Computed values

Q: What does r2SCAN give for a neutral native bismuth interstitial in Sr2BiF2 [I4/mmm] (25-atom cell, from the pure elements)?
A: The defect formation enthalpy ΔHf is 2.5 eV.